rev-vdW-DF2 gives HCO* → CO* + H* on the N-terminated ε-TaN(10-11) surface (remark: not checked against measurements) a reaction energy (each species adsorbed separately) of 0.44 eV.
DFT-r2SCAN predicts that a Ga atom (with a share of the trapped electrons; neighbours O at 1.82, 1.95 and 1.95 Å; nearest metal Zn at 2.81 Å; 1.39 Å from the defect) at an O vacancy (charge 0; the missing O was bonded to 2 In, 1 Ga and 1 Zn; nearest metals Ga at 1.4 Å, In at 2.0 Å, Zn at 2.5 Å, In at 2.7 Å and Zn at 3.2 Å) in amorphous InGaZnO4 (a-InGaZnO4) (remark: a learned potential made the glass) has a gain of s electrons in the atom's sphere (relative to the same atom without the defect) of 0.10.
rev-vdW-DF2//r²SCAN+rVV10 predicts that GeCl4 adsorbed on Si(100)-(2×1), with one OH and one H on each dimer, and every OH on the same side of the row (coverage 0.85 per nm², intact) (remark: not checked against measurements; the clean slab may have lower forms; at best metastable, as a reacted form is lower in r2SCAN+rVV10) has an adsorption energy (negative if bound) of -0.37 eV.
r²SCAN-D4/SMD//B3LYP-D4 gives Ge-Ge bond cleavage by F⁻ in the germanium cluster model Ge(GeH3)2(OH)-GeH3 in water (microsolvated by 3 additional H2O, c(etchant) = 1 mol/L, direct path without an adduct) (remark: this method missed its lab check) a Gibbs energy of the reactant complex relative to the separated reactants (25 °C) of 21.9 kJ/mol, a Gibbs energy of the intermediate relative to the separated reactants (with the bond broken and a new group on the center, 25 °C) of 108.5 kJ/mol, a Gibbs energy of the second transition state relative to the separated reactants (H transfer, 25 °C) of 112.0 kJ/mol and a Gibbs energy of the product complex relative to the separated reactants (25 °C) of 52.7 kJ/mol.
rev-vdW-DF2 gives the reaction CH2C(O)CHC(CH2)O* + O* → CH2C(O)CHC(CH)O* + OH* on Mo(111) (remark: not checked against measurements) a reaction energy (each species adsorbed separately) of 0.64 eV.
DFT-HSE06 predicts that As on N's site in β-Si3N4 (space group P63/m) (charge -3, spin 1/2, on the N site with 3 Si at a mean 1.74 Å, about C1 symmetry, nucleus: Si with 3 N at 1.78 to 1.84 Å and 1 As at 2.33 Å, 2.33 Å from the atom with the most spin) (remark: this charge is never the stable one; the isotropic part lacks core polarization) has an isotropic ²⁹Si hyperfine coupling a of -239 MHz and an axial ²⁹Si hyperfine coupling b (A∥ = a + 2b) of -17.8 MHz.
B2GP-PLYP-D3(BJ)//ωB97X-D3(BJ) predicts that gaseous GaMe3(NH3) (name: amminetrimethylgallium) (remark: not checked against measurements; the ion is at best metastable) has an anion vertical detachment energy (the anion is in loosely held pieces) of 0.77 eV.
DFT-PBEsol gives nickel disilicide (space group Fm-3m) (remark: not checked against measurements) a squared Drude plasma energy of 30.6 eV².
r²SCAN + T-matrix and Boltzmann transport gives the point defect Sn_Al in wurtzite aluminum nitride (space group P63mc) (charge state +1, free-carrier scattering neglected, directionally averaged) (remark: this method missed its lab check on dopants that give free carriers; the defect's scattering is probably a little low) a lattice thermal conductivity at 300 K (1e17 defects/cm³) of 343 W/(m K), a lattice thermal conductivity at 300 K (1e18 defects/cm³) of 329 W/(m K), a lattice thermal conductivity at 300 K (1e19 defects/cm³) of 264 W/(m K), a lattice thermal conductivity at 300 K (1e20 defects/cm³) of 137 W/(m K) and a lattice thermal conductivity at 300 K (1e21 defects/cm³) of 41.8 W/(m K).
r²SCAN-D4//ωB97X-D3(BJ) gives the dissociative attachment process e + AgCl(NH3) → Cl⁻ + Ag(NH3) in the gas phase (remark: not checked against measurements) a thermochemical threshold energy at 0 K of 0.66 eV.
r²SCAN+rVV10 predicts that Nb/TiN(100) (single adatom, bare surface) (remark: the program warned about an electronic state) has a distance to the nearest N atom (at its lowest site) of 1.93 Å, a height above the clean surface's outermost atom (at its lowest site) of 1.84 Å, a Bader charge (at its lowest site) of 0.11 e and a magnitude of its Hirshfeld spin moment (at its lowest site) of 0.00 μB.
DFT-HSE06 predicts that an O atom (bonded to 1 Al at 1.77 Å and 2 Hf at 2.03 to 2.17 Å; 0.2 Å into the amorphous Al2O3 from the interface) in a stack of amorphous HfO2/amorphous Al2O3 heterostructure (remark: one small model of the interface) has an intrinsic-atomic-orbital (IAO) charge of O (ground state) of -0.79 e.
DFT-r2SCAN gives an added Ti atom in a-Ru70Ta30 (initial guess: largest voids, structure relaxed, mean across sites) (remark: a learned potential made the glass) a Bader charge of Ti (at rest) of 1.31 e, a Bader volume of Ti (at rest) of 9.2 Å³, a magnetic moment of Ti (at rest) of 0.0 μB and a distance from Ti to its nearest atom (at rest) of 2.39 Å.
rev-vdW-DF2 predicts that the RuHCl(CO)3 adsorbate on Ru(0001) (remark: a ligand is bound by another atom than usual; some starts fell apart, so it may be short-lived) has a shortest bond from adsorbate Ru to surface Ru of 2.67 Å, a shortest bond from adsorbate C to surface Ru of 2.03 Å, a shortest bond from adsorbate O to surface Ru of 2.22 Å, a shortest bond from adsorbate Cl to surface Ru of 2.42 Å, a shortest bond from adsorbate H to surface Ru of 1.93 Å and a Ru-C bond length within the adsorbate of 1.92 Å.
HSE06 on r²SCAN geometries predicts that an O atom (bonded to 2 In and 2 Zn at 1.92 to 2.21 Å) in amorphous In-Ga-Zn-O (In:Ga:Zn = 5:1:3) (defect-free quenched configuration #1) (remark: such values missed their lab check; a learned potential made the glass) has a quadrupole coupling C_Q of ¹⁷O of 1.30 MHz.
BEEF-vdW on rescaled rev-vdW-DF2 geometries gives Si-terminated tetragonal MoSi2(112) with one Mo atom 3.1 Å below the surface replaced by As (As displaced from the lattice site after relaxation) (remark: the same calculation in rev-vdW-DF2 missed its lab check on pure metals) a substitution energy (As taken from gaseous AsH3 minus 3/2 H2, Mo returned to solid Mo) of 3.46 eV and a segregation energy (from the like site 5.0 Å deep, negative if this site is favored) of -0.77 eV.
B2GP-PLYP-D3(BJ)//ωB97X-D3(BJ) predicts that the gas-phase dissociative electron attachment e⁻ + GeMe3Et → GeMe3 + C2H5⁻ (remark: not checked against measurements) has a thermochemical threshold energy at 0 K of 3.59 eV.
DFT-PBEsol gives the Σ3 (111)[1-10] symmetric tilt CSL boundary in CsCl-type RuAl with Ru substituted by S (solute coverage of one atom per 0.62 nm²) (remark: not checked against measurements) a segregation energy from a substitutional site in bulk RuAl (negative if bound) (most stable site) of -1.39 eV.
ωB97M-V//ωB97X-D3(BJ) gives the dissociative attachment process e + GeF4 → F⁻ + GeF3 in the gas phase (remark: not checked against measurements) a thermochemical threshold energy at 0 K of 1.86 eV.
r²SCAN+rVV10 predicts that a shorted capacitor of wurtzite GaN (0001) between Ta-ended TaN(111) electrodes (8 cation planes thick, rock-salt TaN strained to fit the film, single domain, planes counted from the interface that the polarization points away from) (remark: not checked against measurements; an interface reacted) has an out-of-plane polar cation-anion offset in cation plane 7 of 0.65 Å and an out-of-plane polar cation-anion offset in cation plane 8 of -1.92 Å.
BEEF-vdW + harmonic transition-state theory on rescaled rev-vdW-DF2 geometries and vibrations gives C migration (inward) at CoSi2(111) (Si termination) (2.0 C/nm², most stable site at depth ≤ 2.58 Å → most stable site at 2.58–5.16 Å depth) (remark: not checked against measurements; the thin clean slab is slightly more stable with its upper planes slid; the saddle leads to a state with a displaced host atom) a log10 of the rate constant in s⁻¹ (200 °C) of -2.6, a log10 of the rate constant in s⁻¹ (300 °C) of 0.1 and a log10 of the rate constant in s⁻¹ (400 °C) of 2.0.
DFT-r2SCAN gives the point defect N_i in m-hafnium oxide (lowest-energy configuration for each charge state) (remark: not checked against measurements) a transition level above valence band (+3/+2) of 0.23 eV, a pressure coefficient of the transition level's height above the valence band (+3/+2) of -15 meV/GPa and a pressure coefficient of the transition level's depth below the conduction band (+3/+2) of 20 meV/GPa.
ωB97X-D3(BJ) predicts that the reactant-side complex (gas-phase ligand exchange, Ta(CH3)3Cl2 + AlH3 → TaH(CH3)2Cl2 + AlH2(CH3)) (spin-zero state) has a Al-C distance (bond that the reaction forms) of 3.44 Å and a Al-C Mayer bond order (bond that the reaction forms) of 0.00.
PBEsol ΔSCF on r²SCAN+rVV10 geometries gives an F atom (in F3Si; bonded to Si) of reacted SiF4 (split into F3Si (on W) and F (on W)) on bare W(110) (coverage 0.88 per nm²) (remark: its lab check passed, but had no case like this; other products may be lower) a core-level F 1s binding energy (from the Fermi level, calibrated to one measured line) of 685.83 eV.
PW6B95-D3(BJ)//ωB97X-D3(BJ) predicts that gas-phase ligand exchange between BCl3 and SiH2I2 to form BCl2I and SiH2ClI (remark: not checked against measurements) has a reaction enthalpy at 298 K of 15.7 kJ/mol.
HSE06 on r²SCAN+rVV10 geometries predicts that layered hexagonal (held flat) AlN with Gd on 16.7% of the cation sites (clamped to the wurtzite phase's (0001) plane at +3% biaxial strain, one quasi-random Al40Gd8N48 cell) (remark: not checked against measurements; 4f levels left out) has a highest filled level relative to the wurtzite film's (aligned at the anions) of 1.09 eV and a lowest empty level relative to the wurtzite film's (aligned at the anions) of -0.19 eV.
DFT-HSE06 gives the point defect H_i in boron nitride (space group F-43m) (lowest-energy configuration for each charge state) (remark: not checked against measurements) a relaxation volume (charge -1, Fermi level at the valence band top) of 4.6 Å³, a relaxation volume (charge -1, Fermi level at the conduction band bottom) of 4.0 Å³, a slope of the formation energy with tensile biaxial strain in the (001) plane (charge -1, Fermi level at the valence band top) of -180 meV/%, a slope of the formation energy with tensile strain under uniaxial stress along [110] (charge -1, Fermi level at the valence band top, minimum over orientations) of -102 meV/% and a slope of the formation energy with tensile strain under uniaxial stress along [110] (charge -1, Fermi level at the valence band top, maximum over orientations) of -80 meV/%.
scalar-relativistic LDA predicts that an isolated pair of neutral Co and Sb atoms (lowest electronic state found, relative to the separate atoms) (remark: not checked against measurements) has an interaction energy (1.3 Å apart) of 36.71 eV, an interaction energy (1.4 Å apart) of 22.06 eV, an interaction energy (1.5 Å apart) of 12.33 eV, an interaction energy (1.6 Å apart) of 6.111 eV, an interaction energy (1.8 Å apart) of -0.281 eV and an interaction energy (2 Å apart) of -2.572 eV.
PBE0-D3(BJ) predicts that gaseous Mo(OEt)5 has a shortest Mo-O distance (centre to ligand) of 1.845 Å, a longest Mo-O distance (centre to ligand) of 1.926 Å, an intrinsic atomic orbital charge on the central Mo of 1.74 e and a Bader charge on the central Mo of 2.59 e.
transition-state theory on HSE06-D3(BJ)//r²SCAN+rVV10 gives the reaction O-H* + GeCl4 → O-GeCl3* + HCl on methylated amorphous SiO2 as a model for SiOCH, with 2.8 Si–CH3 nm⁻² and 1.4 OH nm⁻² (10 Pa gas pressure, 1.45 nm² cell) (remark: r2SCAN+rVV10 missed its lab check on sticking probabilities; one patch of a glass that a learned potential made; the slab may have a lower form) a Arrhenius activation energy of the reaction from the adsorbed state (250 °C) of 1.04 eV, a log10 of the rate constant of the reaction from the adsorbed state in s⁻¹ (250 °C) of 1.3, a log10 of the reverse rate constant in s⁻¹ (250 °C) of 2.6 and a log10 of the reaction probability per collision (250 °C) of -9.8.
transition-state theory with Eckart tunneling on ωB97M-V//ωB97X-D3(BJ) gives gas-phase ligand exchange between RhCl(PF3)2 and Si2H6 to form RhH(PF3)2 and SiH3SiH2Cl (remark: not checked against measurements; overstated, as the saddle lies below the reactants; the pair may be trapped as a complex) a log10 of the reaction probability per collision (100 °C, high-pressure limit) of -0.2, a log10 of the reaction probability per collision (200 °C, high-pressure limit) of -0.2, a log10 of the reaction probability per collision (300 °C, high-pressure limit) of -0.7 and a log10 of the reaction probability per collision (400 °C, high-pressure limit) of -1.4.
ωB97X-D3(BJ) predicts that gaseous SeCl(OMe)⁻ (doublet, anion of: chloro(methoxo)selenium) has a zero-point energy of 1.134 eV, a lowest harmonic wavenumber of 44 cm-1 and a highest harmonic wavenumber of 3055 cm-1.